DFT results

With r²SCAN with HSE06 band edges, we obtain for Li on the Hf site (LiHf) in polar orthorhombic hafnium oxide in #29 (each chemical potential set to the energy per atom of the pure element) (remark: not checked against measurements) a formation energy with Fermi level in mid gap of 6.25 eV and a most stable charge with Fermi level in mid gap of -3 e.
Calculations on Si on the Sc site (SiSc) in ordered Sc₀.₁₂₅Al₀.₈₇₅N in #8 (ordered alloy, elemental reference states for all atomic chemical potentials) with rev-vdW-DF2 with HSE06 band edges (remark: not checked against measurements) yield a formation energy with Fermi level in mid gap of -0.01 eV and a most stable charge with Fermi level in mid gap of 1 e.
Calculations on the F interstitial (Fᵢ) in rhombohedral antimony telluride in #166 (each chemical potential set to the energy per atom of the pure element) with rev-vdW-DF2 with HSE06 band edges (remark: an unsure finite-size correction; a lower state may be missing; not checked against measurements) yield a formation energy with Fermi level in mid gap of -2.38 eV and a most stable charge with Fermi level in mid gap of -1 e.
With r²SCAN with HSE06 band edges, we obtain for Si on the Pb site (SiPb) in ordered PbZr₀.₅Ti₀.₅O₃ in #160 (Wyckoff site 3a, coordination number 9 with O ligands, mean distance 2.77 Å, each chemical potential equal to the energy per atom of the pure element) (remark: not checked against measurements) a formation energy with Fermi level in mid gap of -1.84 eV and a most stable charge with Fermi level in mid gap of 2 e.
With r²SCAN+rVV10 with HSE06 band edges, we obtain for Cd on the In site (CdIn) in indium phosphide (InP) (each chemical potential set to the energy per atom of the pure element) (remark: not checked against measurements) a formation energy with Fermi level in mid gap of 0.84 eV and a most stable charge with Fermi level in mid gap of -1 e.
Calculations on B on Al's site in alpha-AlF3 in R-3c (with the pure elements as reservoirs) with r²SCAN with HSE06 band edges (remark: not checked against measurements) yield a formation energy with Fermi level in mid gap of 6.59 eV and a most stable charge with Fermi level in mid gap of 0.00 e.
With r²SCAN with HSE06 band edges, we obtain for La on the B site (LaB) in Al₇BN₈ in #8 (ordered alloy, elemental reference states for all atomic chemical potentials) (remark: not converged with the cell's size; not checked against measurements) a formation energy with Fermi level in mid gap of -0.74 eV and a most stable charge with Fermi level in mid gap of 0.00 e.
Calculations on the F interstitial (Fᵢ) in monoclinic gallium oxide (each chemical potential set to the energy per atom of the pure element) with hybrid DFT (HSE06) (remark: a lower state may be missing; not checked against measurements) yield a formation energy with Fermi level in mid gap of 0.43 eV, a most stable charge with Fermi level in mid gap of -1 e and a formation energy with Fermi level at valence band top (charge -1) of 2.55 eV.
With hybrid DFT (HSE06), we obtain for the H interstitial (Hᵢ) in monoclinic arsenic telluride (each chemical potential set to the energy per atom of the pure element) (remark: a lower state may be missing; not checked against measurements) a formation energy with Fermi level in mid gap of 0.68 eV, a most stable charge with Fermi level in mid gap of 1 e, a formation energy with Fermi level at valence band top (charge +1) of 0.30 eV and a formation energy with Fermi level at valence band top (charge -1) of 1.29 eV.
Calculations on P on Zr's site in monoclinic ZrO2 in P21/c (with the pure elements as reservoirs) with rev-vdW-DF2 with HSE06 band edges (remark: not checked against measurements) yield a formation energy with Fermi level in mid gap of 6.40 eV and a most stable charge with Fermi level in mid gap of 1 e.
Calculations on Cd on the Y site (CdY) in bixbyite yttrium oxide (Wyckoff site 8a, coordination number 6 with O ligands, mean distance 2.28 Å, each chemical potential equal to the energy per atom of the pure element) with hybrid DFT (HSE06) (remark: a hybrid suits this metal reservoir poorly; not checked against measurements) yield a formation energy with Fermi level in mid gap of 6.93 eV, a most stable charge with Fermi level in mid gap of -1 e, a formation energy with Fermi level at valence band top (charge -1) of 9.76 eV and a formation energy with Fermi level at valence band top (charge -3) of 20.57 eV.
Calculations on the Zn interstitial (Znᵢ) in ordered Hf₀.₅Zr₀.₅O₂ in #65 (each chemical potential set to the energy per atom of the pure element) with hybrid DFT (HSE06) (remark: a lower state may be missing; not checked against measurements) yield a formation energy with Fermi level in mid gap of 0.56 eV, a most stable charge with Fermi level in mid gap of 2 e, a formation energy with Fermi level at valence band top (charge +2) of -4.76 eV, a formation energy with Fermi level at valence band top (charge +1) of 0.32 eV and a formation energy with Fermi level at valence band top (charge 0) of 5.45 eV.
With hybrid DFT (HSE06), we obtain for Sr on the W site (SrW) in 2H-tungsten disulfide (each chemical potential set to the energy per atom of the pure element) (remark: not converged with the cell's size; a lower state may be missing; a hybrid suits this metal reservoir poorly; not checked against measurements) a formation energy with Fermi level in mid gap of 3.97 eV, a most stable charge with Fermi level in mid gap of -1 e, a formation energy with Fermi level at valence band top (charge -1) of 4.76 eV and a formation energy with Fermi level at valence band top (charge -2) of 5.61 eV.
With r²SCAN with HSE06 band edges, we obtain for Ca on C's site in 4H-SiC in P63mc (on the 2b site with 4 Si neighbours at a mean 1.88 Å, with the pure elements as reservoirs) (remark: not converged with the cell's size; not checked against measurements) a formation energy with Fermi level in mid gap of 10.05 eV and a most stable charge with Fermi level in mid gap of 2 e.
With r²SCAN+rVV10 with HSE06 band edges, we obtain for Se on a lattice site (SeTe) in trigonal tellurium in #152 (each chemical potential set to the energy per atom of the pure element) (remark: an unsure finite-size correction; not checked against measurements) a formation energy with Fermi level in mid gap of 0.01 eV and a most stable charge with Fermi level in mid gap of 0.00 e.
Calculations on interstitial F in In3AlAs4 in P-43m (an ordered alloy, with the pure elements as reservoirs) with rev-vdW-DF2 with HSE06 band edges (remark: a lower state may be missing; not checked against measurements) yield a formation energy with Fermi level in mid gap of -2.84 eV and a most stable charge with Fermi level in mid gap of -1 e.
With rev-vdW-DF2 with HSE06 band edges, we obtain for the C interstitial (Cᵢ) in aluminum nitride (AlN) (each chemical potential set to the energy per atom of the pure element) (remark: a lower state may be missing; not checked against measurements) a formation energy with Fermi level in mid gap of 6.67 eV and a most stable charge with Fermi level in mid gap of 1 e.
Calculations on Er on Ga's site in wurtzite GaN in P63mc (with the pure elements as reservoirs) with hybrid DFT (HSE06) (remark: the guest's 4f shell is frozen; not checked against measurements) yield a formation energy with Fermi level in mid gap of -0.87 eV, a most stable charge with Fermi level in mid gap of 0.00 e and a formation energy with Fermi level at valence band top (charge 0) of -0.87 eV.
Calculations on As on the Zr site (AsZr) in zircon (ZrSiO₄) (each chemical potential set to the energy per atom of the pure element) with hybrid DFT (HSE06) (remark: a hybrid suits this metal reservoir poorly; not checked against measurements) yield a formation energy with Fermi level in mid gap of 9.67 eV, a most stable charge with Fermi level in mid gap of -1 e, a formation energy with Fermi level at valence band top (charge +1) of 9.20 eV and a formation energy with Fermi level at valence band top (charge -1) of 12.89 eV.
Calculations on Ga on As's site in As2Se3 in C2/m (on the 4i site with 6 Se neighbours at a mean 2.68 Å, with the pure elements as reservoirs) with r²SCAN+rVV10 with HSE06 band edges (remark: not checked against measurements) yield a formation energy with Fermi level in mid gap of -1.11 eV and a most stable charge with Fermi level in mid gap of 0.00 e.
Calculations on the Ar interstitial (Arᵢ) in orthorhombic tantalum(V) nitride (each chemical potential set to the energy per atom of the pure element) with r²SCAN with HSE06 band edges (remark: a lower state may be missing; not checked against measurements) yield a formation energy with Fermi level in mid gap of 3.69 eV and a most stable charge with Fermi level in mid gap of 0.00 e.
With r²SCAN with HSE06 band edges, we obtain for the Mg interstitial (Mgᵢ) in silicon carbodiimide nitride (Si₂CN₄) in #41 (each chemical potential set to the energy per atom of the pure element) (remark: a lower state may be missing; not checked against measurements) a formation energy with Fermi level in mid gap of 0.79 eV and a most stable charge with Fermi level in mid gap of 2 e.
With r²SCAN+rVV10 with HSE06 band edges, we obtain for Ga on the W site (GaW) in 2H-tungsten diselenide in #194 (each chemical potential set to the energy per atom of the pure element) (remark: not checked against measurements) a formation energy with Fermi level in mid gap of 3.46 eV and a most stable charge with Fermi level in mid gap of -1 e.
Calculations on Zr on the Al site (ZrAl) in ordered Ga₀.₁₂₅Al₀.₈₇₅N in #8 (at the 4b lattice site of an ordered alloy, with 4 nitrogen neighbours averaging 1.89 Å from the site, atoms exchanged with the pure elemental phases) with rev-vdW-DF2 with HSE06 band edges (remark: not checked against measurements) yield a formation energy with Fermi level in mid gap of 1.00 eV and a most stable charge with Fermi level in mid gap of 1 e.
Calculations on Sb on Zn's site in ZnTe in F-43m (with the pure elements as reservoirs) with hybrid DFT (HSE06) (remark: not checked against measurements) yield a formation energy with Fermi level in mid gap of 3.04 eV, a most stable charge with Fermi level in mid gap of 1 e, a formation energy with Fermi level at valence band top (charge +2) of 1.78 eV, a formation energy with Fermi level at valence band top (charge +1) of 1.87 eV, a formation energy with Fermi level at valence band top (charge 0) of 3.21 eV and a formation energy with Fermi level at valence band top (charge -1) of 4.93 eV.
With r²SCAN+rVV10 with HSE06 band edges, we obtain for F on the S site (FS) in CdI2-type hafnium disulfide (each chemical potential set to the energy per atom of the pure element) (remark: not checked against measurements) a formation energy with Fermi level in mid gap of -2.58 eV and a most stable charge with Fermi level in mid gap of 1 e.
With r²SCAN with HSE06 band edges, we obtain for C on the Ce site (CCe) in ceria (CeO₂) in #225 (under the most favourable growth conditions for the dopant, Δμ_C = -1.97 eV and Δμ_Ce = -8.97 eV relative to the elemental phases) (remark: not checked against measurements) a formation energy with Fermi level in mid gap of 2.85 eV.
Calculations on F on the N site (FN) in boron nitride (BN) in #216 (each chemical potential set to the energy per atom of the pure element) with hybrid DFT (HSE06) (remark: not checked against measurements) yield a formation energy with Fermi level in mid gap of 3.87 eV, a most stable charge with Fermi level in mid gap of 2 e, a formation energy with Fermi level at valence band top (charge +2) of -1.92 eV, a formation energy with Fermi level at valence band top (charge +1) of 1.94 eV and a formation energy with Fermi level at valence band top (charge 0) of 6.70 eV.
With hybrid DFT (HSE06), we obtain for the Mo interstitial (Moᵢ) in B-niobium pentoxide (each chemical potential set to the energy per atom of the pure element) (remark: a lower state may be missing; the guest may have taken a host atom's site; a hybrid suits this metal reservoir poorly; not checked against measurements) a formation energy with Fermi level in mid gap of -3.98 eV, a most stable charge with Fermi level in mid gap of 5 e and a formation energy with Fermi level at valence band top (charge +5) of -14.40 eV.
Calculations on the H interstitial (Hᵢ) in zinc-blende cadmium sulfide in #216 (each chemical potential set to the energy per atom of the pure element) with rev-vdW-DF2 with HSE06 band edges (remark: not checked against measurements) yield a formation energy with Fermi level in mid gap of 0.52 eV and a most stable charge with Fermi level in mid gap of 1 e.
With rev-vdW-DF2 with HSE06 band edges, we obtain for the P interstitial (Pᵢ) in tetragonal magnesium fluoride (each chemical potential set to the energy per atom of the pure element) (remark: a lower state may be missing; not checked against measurements) a formation energy with Fermi level in mid gap of 6.10 eV and a most stable charge with Fermi level in mid gap of 1 e.
With rev-vdW-DF2 with HSE06 band edges, we obtain for interstitial C in alpha-quartz SiO2 in P3221 (with the pure elements as reservoirs) (remark: a lower state may be missing; not checked against measurements) a formation energy with Fermi level in mid gap of 4.49 eV and a most stable charge with Fermi level in mid gap of 0.00 e.